DFT results

[Ce(H2PO4)(OH)(H2O)6]²⁺ dissolved in water, dodecahedral, singlet, ligand bound by 1 phosphoryl O, protonated at phosphoryl O ×2; ligand, in any protonation state: phosphate by ωB97M-V/SMD//B3LYP-D4 with no outer waters => Wiberg bond order from Ce to the ligand's phosphoryl O 0.75, Wiberg bond order from Ce to hydroxide 1.36, lowest Wiberg bond order from Ce to water 0.28, highest Wiberg bond order from Ce to water 0.38